Compound  Space group  System  Method  Remark  Result  experimental value
tetragonal strontium tungstate  -  -3.6% biaxial strain in the (110) plane  HSE06  -  computed direct gap Eg,dir 5.926 eV; elastic strain energy 16.18 meV atom⁻¹; average in-plane stress (tensile positive) -4.514 GPa  -
Ni7PtSn8  P-3m1  -  r2SCAN  -  average volume per atom 17.5 Å³/atom  -
sodium disulfide (NaS)  #64  +1.5% shear strain between [100] and [010]  GLLB-SC  -  reciprocal of the direction-averaged inverse hole effective mass 1.773 m_e  -
AgCdSeF  #129  -  r2SCAN  -  E_form -1.05 eV atom⁻¹  -
Nb₃Zr₂W₃  #71  +1.2% shear strain between [100] and [001]  r2SCAN  -  mean density of states in a window of roughly ±0.2 eV centred on EF 1.000 states/eV per atom; elastic strain energy 0.407 meV atom⁻¹; τ 0.621 GPa  -
Zr₂HgAl  #65  -  r2SCAN  -  mean density of states in a window of roughly ±0.2 eV centred on EF 0.646 states/eV per atom; Fermi-surface average of vF 4.280 10⁵ m/s; energy relative to the P4/mmm phase 31.42 meV atom⁻¹  -
Ni₂CrTaO₆  #146  -  DD-RSH-CAM  -  maximum site-projected spin moment 2.636 μB  -
Ga₄AlBAs₆  #156  +2% biaxial strain in the (11-20) plane, other dimensions held  SevenNet-0 (machine-learned potential)  -  elastic strain energy 7.890 meV atom⁻¹; average in-plane stress (tensile positive) 2.819 GPa  -
InAlSb₂  #160  +2% biaxial strain in the (0001) plane  r2SCAN  -  average volume per atom 33.2 Å³/atom  -
Ta3Nb4C2N5  R3m  at 12 GPa  r2SCAN  -  lattice constant a 3.104 angstrom; length of lattice vector c 53.07 angstrom; volumetric mass density 11.35 g/cm3; nearest-neighbor distance averaged over all atoms 2.165 angstrom; shortest Nb–X distance (X in the first shell) 2.156 angstrom; longest Nb bond length in the first coordination shell 2.295 angstrom  -
ZrSnSe₄  #44  -  HSE06  -  computed direct gap Eg,dir 1.308 eV  -
SrAu₂GeO₄  #23  -  HSE06  -  average volume per atom 17.0 Å³/atom  -
CrCu₃Al₂  #65  -  SevenNet-0 (machine-learned potential)  -  GH 37.30 GPa; Hill-averaged Young's modulus 102.2 GPa; Poisson's ratio (Voigt–Reuss–Hill average) 0.370; polycrystalline longitudinal elastic wave velocity vl 5.395 km/s; vt (polycrystal) 2.447 km/s; Debye temperature derived from elastic moduli 347.8 K  -
Bi2SbS4  Imma  -  MS-PBEl  -  computed VBM–CBM gap 0.00 eV  -
Pb2SnS3  Pmmn  +1% biaxial strain in the (001) plane  HSE06  -  computed direct gap Eg,dir 1.246 eV; elastic strain energy 1.941 meV atom⁻¹; average in-plane stress (tensile positive) 1.209 GPa  -
Li₂TeF₆  #162  P-31m order with 33% unlike pairs  r2SCAN  -  conduction-band effective mass 3.15 m_e  -
Ag2P2O7  C2/m  -  MACE-MPA-0 (machine-learned potential)  -  bulk elastic modulus 44 GPa  -
MgZn₄Se₄Te  #44  -2.4% biaxial strain in the (001) plane  r2SCAN  doubtful  reciprocal of the direction-averaged inverse hole effective mass 0.361 m_e  -
Cd₂SnSe₃  #164  -  revTPSS  doubtful: it includes the strain energy of another functional's geometry  E_form -0.50 eV atom⁻¹  -
CIN  #59  -  PET-OMat-S+D3(BJ) (machine-learned potential)  -  E_form 0.34 eV atom⁻¹  CIN (R3m): formation enthalpy 39.71 kcal/mol (298 K)
AgZrPO₅  #15  -  PBEsol  -  computed direct gap Eg,dir 2.969 eV  -
HfAu₅Zn₄  #123  +1% biaxial strain in the (001) plane  MACE-MPA-0 (machine-learned potential)  -  elastic strain energy 0.728 meV atom⁻¹; average in-plane stress (tensile positive) 0.701 GPa  -
Ti₂Ta₂W₂C₃  #12  -  r2SCAN-L  doubtful  mean density of states in a window of roughly ±0.2 eV centred on EF 0.282 states/eV per atom  -
VTaCoSi2  I-4m2  -  SevenNet-0 (machine-learned potential)  without LO-TO splitting  maximum zone-center phonon frequency (no LO-TO splitting) 646 cm-1  -